Simulation summary

We ran r2SCAN+rVV10 on K4AgPbBi2 (space group Pm) and found that its cell volume per atom is 36.6 Å³/atom.